Computed values

Formula & Space group & Case & Theory & Remark & Mean density of states in a window of roughly ±0.4 eV centred on E_F [states/eV per atom] \\
\hline
Pd2In3 & P-3m1 & Sn replacing Pd, 1-in-12 replacement & GGA-PBEsol & doubtful & 0.261 \\
Mn5Si3-type Zr5Si3 & P6_3/mcm & - & HISS & - & 0.352 \\
Zr4GaSi & I422 & In replacing Ga, 1-in-4 replacement & r²SCAN & - & 0.774 \\
Zr7C3N4 & C2/m & S replacing N (site 1 of 2), 1-in-12 replacement & SOGGA & - & 0.269 \\
ScHfPt4Si2 & Amm2 & Ge replacing Si (next to 3 Hf and 6 Pt), doped with 12.5% germanium & WC & - & 0.344 \\
VMo7 & P4/mmm & Cr replacing vanadium, 1-in-4 replacement & GGA-PBEsol & - & 0.606 \\
Ni5Ga3 & Cmmm & - & GGA-PBEsol & - & 0.466 \\
MgY3Ag4 & P4/mmm & In replacing Ag, 1-in-16 replacement & GGA-PBEsol & - & 0.718 \\
La4AgZn2Al & R-3m & Sn replacing Al, 1-in-4 replacement & DFT-LDA & - & 0.931 \\
MgLaPd2 & R-3m & neutral vacant La site, cell size N_atoms = 64 & optB86b-vdW & - & 0.463 \\
D019 Ti3In & P6_3/mmc & - & r2SCAN+SOC & - & 1.123 \\
Mg24B47C & R32 & - & HSE & - & 0.173 \\